{"formula": "stannite Cu2HgSnSe4", "sg": "I-42m, tetragonal", "xc": "DFT-r2SCAN", "remark": "without LO-TO splitting", "highest phonon wavenumber at q = 0 (without LO–TO splitting) [cm-1]": 229}
{"formula": "B19 MoPt", "case": "ε_biax = -1.6% in the (010) plane", "xc": "DFT-PBEsol", "remark": "without LO-TO splitting", "highest phonon wavenumber at q = 0 (without LO–TO splitting) [cm-1]": 241}
{"formula": "Al2Si", "sg": "P-3m1, trigonal", "xc": "DFT (LDA)", "remark": "without LO-TO splitting", "highest phonon wavenumber at q = 0 (without LO–TO splitting) [cm-1]": 319}
{"formula": "Cu2ZrAs2", "sg": "P-3m1, trigonal", "xc": "DFT-r2SCAN", "remark": "without LO-TO splitting", "highest phonon wavenumber at q = 0 (without LO–TO splitting) [cm-1]": 231}